Computed values

DFT-r2SCAN predicts that monoclinic VNbSi4 (P2, no. 3) has a formation energy of -0.47 eV per atom.

r2SCAN+rVV10 predicts that monoclinic Mg2Cs2Te2Se (C2/m, no. 12) has a volume of 37.2 Å³ per atom.